Simulation summary

r2SCAN+rVV10 run on Hf₀.₅Zr₀.₅O₂ in the polar orthorhombic phase (space group Pca2_1, No. 29) with uncompensated V_O on 3.12% of O sites, (111) film, 0% biaxial strain, Hf₁₆Zr₁₆O₆₂ SQS cell, homogeneous polarization switching via the tetragonal phase (remark: not checked against measurements) finished: polarization switching barrier = 65.6 meV per formula unit, energy difference between the reversed and initial states at fixed dopant positions = 0.8 meV per formula unit, Ps along c (ΔP/2) = 55.9 μC cm⁻², out-of-plane spontaneous polarisation = 32.7 μC cm⁻²
r²SCAN run on hexagonal gallium(III) nitride, B incorporated on the Ga sublattice, charge +1, C3v symmetry, local vibrational mode: the 5th highest of 6, in a phonon gap finished: KE(defect B)/KE(mode) = 0.30, fraction of the mode's kinetic energy on an N atom 1.53 Å from the defect's B (larger fraction of 2 such atoms) = 0.17, mode kinetic energy fraction on N at 1.54 Å from the defect's B = 0.17, fractional contribution to the mode's kinetic energy from the smaller contributor of 2 nitrogen atoms 1.53 Å from the defect's boron = 0.16, angle between the c axis and the displacement of the defect B atom = 3 degrees
HSE06 run on β-gallium(III) oxide (space group C2/m), Zr–Be defect pair (Zr_Ga–Be_Ga), charge +1, spin 1/2, on the Ga site with 4 O at a mean 1.84 Å and the Ga site with 6 O at a mean 2.00 Å, about C1 symmetry, nucleus: O with 1 Be at 1.61 Å and 2 Ga at 1.83 to 1.95 Å, 2.67 Å from the atom with the most spin finished: spin-up minus spin-down p occupation in the atom's PAW sphere = 0.018 electrons
G0W0@ωB97X-D3(BJ)//ωB97X-D3(BJ) run on gaseous NbMe3, name: trimethylniobium (remark: not checked against measurements) finished: binding energy of occupied level 7 counted down from the HOMO, degenerate levels counted once = 13.8 eV, binding energy of occupied level 8 counted down from the HOMO, degenerate levels counted once = 21.4 eV, binding energy of occupied level 9 counted down from the HOMO, degenerate levels counted once = 39.0 eV
HSE06 on r2SCAN+rVV10 geometries run on free-standing Hf₀.₅Zr₀.₅O₂ slab (parent phase: polar orthorhombic Pca21, orientation: (100), cation layers: 6), polar axis: c, cation order: alternating Hf/Zr planes, added O (as peroxide): 2 per face per 26 Å² cell (remark: not checked against measurements; the bare film is only metastable) finished: chemisorption energy per O from O₂ as a peroxo species on the bare film (negative when favoured) = 0.530 eV, IP − IP_bare (each from the bulk valence band edge and averaged over both faces) = 1.29 eV
r²SCAN run on amorphous In-Ga-Zn oxide (In:Ga:Zn = 2:1:3), Zn atom (bonded to 5 O; 2.58 Å from the defect) at interstitial H (charge -1; as a hydroxyl; nearest metals In at 2.3 Å, In at 2.5 Å, Zn at 2.5 Å, Zn at 2.6 Å and Zn at 2.7 Å) (remark: such values missed their lab check; a learned potential made the glass; metals trap two of the electrons, and in HSE06 such forms are almost never as stable as charge +1; the sign means little, as η is near 1) finished: ⁶⁷Zn C_Q = 21.5 MHz, quadrupolar asymmetry parameter ηQ = 0.92
r2SCAN with HSE06 band edges run on CuAu-ordered AlGaAs₂, Co in an interstitial position, ordered phase of the alloy, optimal growth conditions for incorporation, Co chemical potential -0.17 eV relative to its elemental reference (remark: a lower state may be missing; the defect may not keep this charge in a larger cell; not checked against measurements) finished: formation energy (charge -2, Fermi level at VBM) = 6.29 eV, formation energy (charge -3, Fermi level at VBM) = 8.89 eV
r²SCAN run on a-InGaO (In:Ga = 2:1), O atom (bonded to 1 In and 2 Ga at 1.88 to 2.22 Å), quenched structure 7, no defects (remark: such values missed their lab check; a learned potential made the glass) finished: ¹⁷O QCC (C_Q) = 2.86 MHz, quadrupolar asymmetry parameter ηQ = 0.79
LAK on r2SCAN geometries run on a-GaZnO (Ga:Zn = 1:1), Ga atom (bonded to 4 O; 3.29 Å from the defect) at an O vacancy with one H 2.2 Å away (charge -1; as H on metal; the missing O was bonded to 1 Ga and 3 Zn; the metals nearest to the vacant site are Ga at 1.5 Å, Zn at 1.7 Å, Zn at 1.8 Å, Zn at 2.0 Å and Ga at 3.3 Å) (remark: such values missed their lab check; a learned potential made the glass; metals trap two of the electrons) finished: quadrupole interaction constant C_Q of the ⁷¹Ga nucleus = -25.0 MHz
HSE06 run on corundum (aluminum oxide), Ir incorporated on the Al sublattice, charge -3, spin 1/2, about C1 symmetry, nucleus: O with 4 Al at 1.84 to 2.02 Å, 2.76 Å from the atom with the most spin (remark: this charge is never the stable one) finished: spin-up minus spin-down p occupation in the atom's PAW sphere = 0.043 electrons
HSE06 on r2SCAN geometries run on melt-quenched amorphous InGaZnO₄ (quench rate 3 K/ps), O atom (neighbours In at 2.03 Å (which has 5 O), In at 2.13 Å (5 O), In at 2.20 Å (6 O); 2.76 Å from the defect) at an O vacancy (charge +2; the missing O was bonded to 1 In and 1 Ga; nearest metals In at 2.3 Å, Zn at 2.9 Å, Ga at 3.1 Å, In at 3.2 Å and In at 3.3 Å) (remark: such values missed their lab check; a learned potential made the glass; includes a lasting rearrangement of the glass) finished: ¹⁷O QCC (C_Q) = 4.87 MHz, quadrupolar asymmetry parameter ηQ = 0.63
LAK with a full core hole on r2SCAN geometries run on amorphous In-Ga-Zn-O (In:Ga:Zn = 2:1:2), O atom (neighbours Ga at 1.85 Å (which has 5 O), Zn at 1.97 Å (4 O), In at 2.20 Å (6 O), In at 2.58 Å (6 O)), quenched, defect-free, sample ID 6, 1 eV broadening applied, energy calibrant: measured ZnO peak (remark: such values missed their lab check; a learned potential made the glass) finished: O K-edge XANES onset energy at σ = 0.25 Mb = 532.05 eV, center of gravity of the O K-edge absorption from 528 to 548 eV = 538.60 eV, oxygen K-edge absorption peak energy (1st of 3 peaks) = 534.1 eV, energy of the 2nd of 3 maxima in the oxygen K-edge X-ray absorption spectrum = 537.8 eV, O K-edge absorption peak energy (3rd of 3 peaks) = 542.6 eV
ωB97X-D3(BJ) run on the product complex of the gas-phase ligand exchange Ru(acac)2(CO)2 + SiH(CH3)3 → RuH(acac)(CO)2 + Si(CH3)3(OC(CH3)(CHC(CH3)(O))), singlet; acac: acetylacetonate finished: silicon–oxygen distance for the bond that the reaction forms = 1.73 Å, Mayer bond index of the Si-O bond that the reaction creates = 0.80
B3LYP-D4/C-PCM run on the aqueous oxidation of the Al-As bond of Al(OH)2(H2O)-AsH2 (a cluster model of AlAs) by Br2, 3 further explicit waters, etchant at 1 mol/L, multistep oxidation (remark: this method missed its lab check; rough, as its top isn't a saddle; the metal has fewer neighbors than in many solids, so may react far more easily than its film; the metal may hold too few waters; ωB97M-V's barriers on metals are below measured ones) finished: Gibbs free energy increase at 25 °C between the two points that define the ωB97M-V barrier = -5.3 kJ/mol
optB88-vdW//rev-vdW-DF2 run on reaction H2* → 2 H* on Ru(10-15) precovered with 1.2 cymene per nm², 1.69 nm² cell, cymene: p-cymene (remark: the same calculation in rev-vdW-DF2 missed its lab check on clean surfaces' barriers; an adsorbed state may be short-lived; it may split as it lands) finished: activation energy from the adsorbed reactant = 0.01 eV
PBE0-D3(BJ) on r2SCAN+rVV10 geometries run on GeS₂ with an amorphous structure, one Xe atom, at one supercell's bottleneck, with a closest Xe–S contact of 3.30 Å and its centre 2.59 Å from the nearest atom of the empty host (remark: not checked against measurements; a learned potential made the glass; the top is approximate, as no saddle converged) finished: permeation barrier (highest point on the lowest-barrier path through the glass, relative to the free gas) = 0.60 eV, activation energy for diffusion, from the most stable site to the top of the easiest path through the glass = 0.76 eV